Simulation summary

Task: estimate the r²SCAN result for ordered Hf₀.₇₅Zr₀.₂₅O₂ in Amm2.
Answer: longest distance from Zr to its first shell of neighbours 2.071 Å